| Crystal | Symmetry | System | Method | Remark | Result | observed |
|---|---|---|---|---|---|---|
| Ce-doped monoclinic HfO2 (P21/c) with 12.5% of the cations substituted and the dopants clustered on neighboring sites | - | Hf28Ce4O64 supercell, zero stress | PBEsol | - | smallest pseudocubic lattice constant 5.160 Å; intermediate pseudo-cubic cell parameter 5.215 Å; maximum pseudocubic lattice parameter 5.324 Å | - |
| pseudomorphic Rh on bare c-TaN(100) | - | - | RPBE | the same calculation in r2SCAN+rVV10 missed its lab check on wetting; depends on the slab's thickness, as the crystal is unstable; includes a change of the substrate itself; a soft, vacancy-free slab, unlike the real crystal; the slab's layers can slide, which moves energies by 0.2 eV | energy per atom to add ML 1, referenced to strain-free bulk metal (negative if wetting) 0.15 eV; formation energy of the first monolayer per unit area, from the bulk metal and the bare substrate 0.25 J/m^2; average energy per atom to desorb the whole first monolayer as free atoms 4.84 eV | - |
| N vacancy near the SiO2/Si3N4 interface | - | 3-coordinated site (all Si) in amorphous Si3N4, 3.6 Å away from interface 2 | TASK | one site in one model; the glass itself may hold the carrier; the same calculation in HSE06 missed its lab check | thermodynamic charge-state transition energy (-1/-2) measured from the valence band top of amorphous Si3N4 3.54 eV | - |
| 4H-SiC | P63mc | Zn on Si's site, 4H polytype, hexagonal (h) Si site, charge -2, no free-carrier scattering, 1e20 defects/cm³, 300 K, relaxation-time approximation | r2SCAN + T-matrix and Boltzmann transport | this method missed its lab check on dopants that give free carriers; the defect's scattering is probably a little low | frequency below which phonons contribute 50% of κL 2.6 THz; phonon mean free path (MFP) at which cumulative κ reaches 50% of the total 1700 nm | - |
| pristine molybdenum (110) substrate | - | C atom (bonded to H, 2 C and Ru; one of 3 alike) of intact adsorbed (2,4-dimethylpentadienyl)(ethylcyclopentadienyl)ruthenium, surface coverage 0.89 nm⁻² | PBEsol ΔSCF on r2SCAN+rVV10 geometries | not checked against measurements; partly dissociated, with a bond stretched by over 18% | core-level C 1s binding-energy shift (relative to C bonded to H, 2 C and Ru in gaseous Ru(EtCp)(dmpd), 1.43, 1.43 and 2.22 Å from its heavy neighbours, after adding the adsorbate-free surface's work function) -0.84 eV | - |
| polar orthorhombic (Pca21) HfO2 with Ce on 25% of the cation sites | - | stress-free, one quasi-random Hf24Ce8O64 cell, uniform polarization reversal with the polar and spacer layers swapping roles | HSE06 on r2SCAN+rVV10 geometries | - | computed band gap Eg (at the transition state) 3.91 eV | - |
| a-In-Ga-O (cation ratio In:Ga = 1:1) | - | O atom (bonded to 2 In and 2 Ga; 3.34 Å from the defect) at an O vacancy (charge 0; the missing O was bonded to 3 In and 1 Ga; nearest metals Ga at 1.8 Å, In at 1.8 Å, In at 2.2 Å, In at 2.5 Å and Ga at 3.3 Å) | HSE06 on r2SCAN geometries | such values missed their lab check; a learned potential made the glass | ¹⁷O quadrupole coupling constant (C_Q) 2.91 MHz | - |
| gas-phase dissociative ionization e⁻ + BH2(NHtBu) → BH(NHtBu)⁺ + H + 2 e⁻ | - | - | PBE0-D3(BJ)//ωB97X-D3(BJ) | not checked against measurements | thermochemical threshold Eth(0 K) 10.60 eV | - |
| BaPb3 | R-3m | r2SCAN structure | PBEsol | - | vF (Fermi-surface average) 6.73 ×10⁵ m/s | - |
| Zr5Pt3 | P63/mcm | r2SCAN structure | r2SCAN + spin-orbit coupling | - | ρλ along the a axis at constant λ 32.6 ×10⁻¹⁶ Ω m²; ρλ along the c axis at constant λ 18.8 ×10⁻¹⁶ Ω m²; resistivity times electron mean free path (same λ for all states, from the directional mean of the conductivity) 26.2 ×10⁻¹⁶ Ω m² | - |
| (0001) face of beta-Si3N4 carrying 6.0 NH2 sites and 6.0 NH sites per nm² | - | band of the rock of CH3 bonded to Si (mixed with the antisymmetric Si-C stretch of CH3 bonded to Si; the 2nd highest in wavenumber of 3 such; 2 modes per cell) at the reacting site after the step N-H* + SiMe2(NMe2)2 → N-SiMe2(NMe2)* + HNMe2, 1.5 nm² surface cell | rev-vdW-DF2 | such values missed their lab check in r2SCAN+rVV10; the product may have lower forms | intensity-weighted average harmonic wavenumber 764 cm⁻¹ | - |
| short-circuited TiN(111)/Zn0.67Mg0.33O(0001)/TiN(111) capacitor with a wurtzite film and Ti-terminated electrodes | - | 8-cation-layer film, minority cations ordered in zigzag chains, rocksalt TiN electrodes strained to the film lattice, monodomain | r2SCAN+rVV10 | this method missed its lab check; the electrode is strained by up to 6.1%; an interface reacted; carriers spilled into the film in r2SCAN+rVV10, so barriers and fields reflect a pinned band edge, not the interface; includes any change in the interface's bonding | n-type SBH difference between polarization states (away from minus toward the electrode) -1.61 eV; change in electron barrier height on polarisation reversal (away from the electrode minus towards it, rescaled to a thick film) -1.48 eV; effective screening length -0.079 Å | - |
| reaction Ru(CH2CHCHCH2)(PhEt)* → Ru(CH2CHCHCH)(PhEt)* + H* on Ru(0001) precovered with 0.6 PhEt per nm² | - | 1.59 nm² cell, PhEt: ethylbenzene | r2SCAN+rVV10//rev-vdW-DF2 | the same calculation in rev-vdW-DF2 missed its lab check on clean surfaces' barriers | activation energy from the adsorbed reactant 0.33 eV; apparent activation barrier, referenced to the gas-phase reactant -2.94 eV | - |
| the gas-phase dissociative ionization e⁻ + TiH2F2 → TiH2F⁺ (rearranged) + F + 2 e⁻ | - | - | PBE0-D3(BJ)//ωB97X-D3(BJ) | not checked against measurements | thermochemical threshold Eth(0 K) 13.44 eV | - |
| Mo-doped β-Ga2O3 (C2/m, 4.17% of Ga sites substituted, 1.6×10²¹ cm⁻³) | - | dopants: neutral and periodic, site neighbors: 6 O, lattice: undoped r2SCAN, SOC: off | LAK on r2SCAN geometries | not checked against measurements; one dopant per cell can't show mixed charge states | ratio of free-carrier concentration in the host bands to dopant concentration 0.00 | - |
| coherently strained Al on Ti(0001) | - | film thickness of 2 monolayers | r2SCAN+rVV10 | the slab's magnetism may be an artefact | work function, φ 4.26 eV; d_min(first layer–Ti_sub) 2.84 Å; magnitude of the topmost atomic layer's Hirshfeld magnetic moment per atom (spin only) 0.00 Bohr magnetons | - |
| amorphous Al2O3 on SnO(001) | - | mean line of the regular Al atoms inside the amorphous Al2O3 in a stack | r2SCAN ΔSCF on HSE06+D3(BJ) geometries | one small model of the interface | Al 2p binding energy relative to the SnO VBM, calibrated to one measured peak 75.36 eV | - |
| neutral Ar atom interacting with a neutral Pt atom in vacuum | - | lowest-energy state found, classical scattering from the repulsive branch, Ar incident on Pt at rest, as a function of laboratory energy | scalar-relativistic r2SCAN | not checked against measurements | elastic stopping cross section at 120 eV 142 eV Å²; elastic stopping cross section at 361 eV 271 eV Å²; elastic stopping cross section at 1205 eV 500 eV Å²; elastic stopping cross section at 3614 eV 776 eV Å² | - |
| diamond cubic Si | #227 | substitutional Ba atom (Ba_Si) | DD-RSH-CAM | not converged with the cell's size | (+/0) CTL above the VBM 0.43 eV; donor ionization energy (+/0) 0.66 eV; acceptor ionization energy (0/-) 0.75 eV; (0/-) CTL below the CBM 0.34 eV | Si (Fd-3m): defect level below the conduction band 0.32 eV (for Ba, donor), defect level above the valence band 0.5 eV (for Ba, acceptor) |
| amorphous InGaZnO4 of low density (5.24 g/cm³) | - | O atom (bonded to 2 In and 2 Zn; 3.58 Å from the defect) at interstitial H (charge +1; as a hydroxyl; nearest metals Ga at 2.5 Å, Zn at 2.5 Å, Zn at 2.9 Å, In at 3.1 Å and In at 3.4 Å) | r²SCAN | not checked against measurements; a learned potential made the glass; without the cell's charged background, about 0.2 eV higher per unit of positive charge; with the core hole its sign may differ | initial-state O 1s core-level binding energy shift relative to the O average in the defect-free film 0.79 eV; ΔEB(O 1s, initial state) with respect to the same site in the defect-free cell -0.15 eV | - |
| single Mo adatom on the Cu(100) surface whose outermost layer is one-quarter Zr | - | - | transition-state theory on RPBE | not checked against measurements; the adatom is metastable, as it's lower once it enters or rearranges the surface; functionals disagree on its spin; the added element's arrangement is assumed; the prefactor is assumed, and may be tenfold off; only a scale, as the barrier is under 3 kT | kex per path, adatom ↔ surface atom (T = 25 °C) 4.7e+12 s⁻¹; kex per path, adatom ↔ surface atom (T = 100 °C) 6.3e+12 s⁻¹; kex per path, adatom ↔ surface atom (T = 250 °C) 9.3e+12 s⁻¹; kex per path, adatom ↔ surface atom (T = 400 °C) 1.2e+13 s⁻¹ | - |
| the gas-phase reaction Al(thd)3 → Al(thd)2 + thd | - | thd: 2,2,6,6-tetramethyl-3,5-heptanedionato | PBE0-D3(BJ) | - | d_min(Al-O) to the leaving ligand in the reactant 1.873 Å; largest Al-O separation between the centre and the leaving ligand in the reactant 1.880 Å; cumulative Wiberg-Mayer bond order of the leaving ligand to the remaining fragment 0.85; total Bader charge of the departing ligand in the reactant complex -0.87 e; electronic dissociation energy to unrelaxed fragments 632 kJ mol⁻¹ | - |
| Os | P63/mmc | free-standing 4.1 nm thick (0001) film, 19 atomic layers | PBEsol + non-self-consistent spin-orbit coupling on rescaled r2SCAN geometries | a lower magnetic state may have been missed | g(EF), electronic density of states per atom at the Fermi level 0.657 states/(eV atom) | - |
| amorphous In-Ga oxide (In:Ga = 3:1) | - | O atom (bonded to 3 In and 1 Ga; 2.91 Å from the defect) at an O vacancy holding two H (charge +2; as one H on metal and a hydroxyl; the missing O was bonded to 3 In; nearest metals In at 1.8 Å, In at 2.2 Å, In at 2.3 Å, In at 3.7 Å and In at 3.7 Å) | HSE06 on r2SCAN geometries | such values missed their lab check; a learned potential made the glass | ¹⁷O quadrupole coupling constant (C_Q) 3.36 MHz | - |